Computed values

Calculations on TaPd2 (I4/mmm) with r²SCAN+D3(BJ)-ATM yield a density of states within about 0.2 eV of the Fermi level of 0.442 states/eV per atom and a mean Fermi velocity of 4.531 10⁵ m/s. Calculations on monoclinic Sn2Ge3S2Te3 (Cm) (+1% uniaxial strain along [100], other dimensions held) with HSE06 yield a calculated band gap of 0.76 eV. Calculations on NaLaSn2O6 (R3) (on the lattice of NaLaTi2O6) with r²SCAN yield a lowest optical phonon at the zone centre (negative if imaginary) of 27.51 cm⁻¹. Calculations on cubic HfV3C4 (Pm-3m) with LDA yield a volume of 9.5 Å³ per atom.